DFT results

- tetragonal MgLiLa₃Sr (I4/mmm, tetragonal): PBEsol density of states within about 0.4 eV of the Fermi level 1.402 states/eV per atom, energy of mixing from SrLa3Mg2 and SrLa3Li2 in the P4/mmm structure 5.326 meV/atom
- LaO (lanthanum monoxide), thin film exposing the (110) face, thickness: approx. 10 Å: HSE06 work function 2.35 eV
- orthorhombic Zr₃GeO(110) surface (Cmcm, orthorhombic), 10.1 Å thin film: vdW-DF2 density of states within about 0.2 eV of the Fermi level 0.768 states/eV per atom
- monoclinic Sn₂Zn₂AsSb₃ (C2, monoclinic): PBEsol energy of formation -0.04 eV/atom
- orthorhombic Tl₂ZnMgCs₂F₈ (Amm2, orthorhombic): LDA energy of formation -2.97 eV/atom
- Mg2Y3Sc, (101) film, about 14 Å thick ({301} on the underlying tetragonal axes), with Ca for the outermost Mg: PBEsol work function 3.04 eV
- orthorhombic Al₂In₃P₃As₂(100) surface (Imm2, orthorhombic), 4.1 Å thin film: r2SCAN electron affinity 3.51 eV
- tetragonal Ga₂PdRhLa (P4/nmm, tetragonal): PBEsol elastic constant C33 159.8 GPa, elastic constant C44 32.11 GPa, Poisson's ratio (Hill average) 0.378, longitudinal speed of sound in a polycrystal 4.323 km/s, transverse speed of sound in a polycrystal 1.917 km/s, elastic Debye temperature 242.5 K
- hexagonal Zr₄ZnC₂Bi (P6̄m2, hexagonal), neutral missing C atom, 32-atom simulation cell: r2SCAN density of states within about 0.4 eV of the Fermi level 0.541 states/eV per atom
- triclinic MnCs₃O₃ (P1, triclinic), Ba substitutional on Cs (5-fold site), 1-in-12 replacement: r2SCAN theoretical widest gap near the Fermi level 1.128 eV, theoretical gap between filled and empty levels 0.326 eV
- monoclinic CdPbOCl₂ (P2₁/c, monoclinic): SevenNet-0 (machine-learned potential) energy of formation -1.22 eV/atom
- hexagonal MoSTe (P6₃mc, hexagonal), P substitutional on S, 1-in-8 replacement: r²SCAN+D3(BJ) (remark: doubtful) substitution energy 1.57 eV
- orthorhombic Cu₂AgAu₄ (Pbam, orthorhombic), neutral Cu-on-Au antisite (11-fold site), 28-atom simulation cell, with respect to the elemental phases: r²SCAN+SOC (remark: doubtful: it includes the strain energy of another functional's geometry) defect formation energy 0.41 eV
- In₂Sr₂O₅, thin film exposing the (100) face, ~14 Å thick, indexed on the ordered crystal's axes: r2SCAN electron affinity 2.26 eV
- cubic Y₄P₃Bi (Pm3̄m, cubic): HSE06 (remark: doubtful: it includes the strain energy of another functional's geometry) energy of formation -1.55 eV/atom
- orthorhombic ZrAsS(100) surface (Immm, orthorhombic), 3.6 Å thin film: PBEsol surface energy 1.04 J/m2
- FeGaAl (I4mm): PBEsol (remark: without LO-TO splitting) top optical phonon 380 cm-1
- SrPd2In (P63/mmc), (10-10) surface, 11.9 Å film: HSE06 (remark: doubtful: it includes the strain energy of another functional's geometry) surface energy 1.06 J/m2
- GaInSeTe, Bi substitutional on Se in a sheet, 1-in-9 replacement: r²SCAN+D3(BJ)-ATM (remark: doubtful) work function 5.66 eV
- orthorhombic HgCd₂S₃ (Cmc2₁, orthorhombic): M08-HX theoretical band gap 3.81 eV
- monoclinic Ge₈SnSi (Cm, monoclinic): LDA (remark: doubtful: it includes the strain energy of another functional's geometry) energy of mixing from Ge4Si and Ge4Sn in the C2/m structure 8.861 meV/atom
- Hf2TeSeH2I2 (Pm): PBE0-1/3 (remark: doubtful: it includes the strain energy of another functional's geometry) energy of mixing from HfTeHI and HfSeHI in the R3m structure 1.267 meV/atom
- InGa2AlSb4 (I-42m), neutral H interstitial, 32-atom cell, from the pure elements: HSE06 (remark: doubtful: it includes the strain energy of another functional's geometry) defect formation energy 1.67 eV
- Cs3K2AuAs2 (R-3m), (11-20) surface, 14.9 Å film: r2SCAN mean distance to the nearest neighbour 3.092 Å, distance between the film's outermost nuclei 12.78 Å, shortest distance between two atoms 2.513 Å
- tetragonal Ni₄Ir (I4/m, tetragonal): optPBE-vdW net moment 0.19 μB/atom
- tetragonal Co₃FeSc₄ (I4/mmm, tetragonal), Ga substitutional on Co (site 1 of 2), 1-in-12 replacement: r²SCAN+rVV10 density of states within about 0.4 eV of the Fermi level 0.486 states/eV per atom
- orthorhombic Pb₄CaS₅ (Immm, orthorhombic): PET-OMat-S (machine-learned potential) bulk modulus 54 GPa
- tetragonal Bi₈Ni₃Ca₄ (P4̄m2, tetragonal), neutral missing Ni atom (site 3 of 3), 30-atom simulation cell, with respect to the elemental phases: r2SCAN defect formation energy 0.25 eV
- tetragonal GaCuPt₂ (I4/mmm, tetragonal), neutral missing Ga atom, 32-atom simulation cell: HSE06 density of states within about 0.4 eV of the Fermi level 0.227 states/eV per atom
- trigonal Mg₂Ba₂AsPH₂ (P31m, trigonal): mBEEF hole mass (harmonic mean over directions) 0.705 m_e, energy of mixing from BaMgAsH and BaMgPH in the P3m1 structure 0.321 meV/atom
- K2SrZn2S4 (C2/m): PBEsol theoretical band gap 2.10 eV
- tetragonal Ba₂GeO₄ (barium orthogermanate) (I4/mmm, tetragonal), (001)-oriented surface, 6.5 Å thin film: MS-PBEl (remark: doubtful: it includes the strain energy of another functional's geometry) surface energy 0.22 J/m2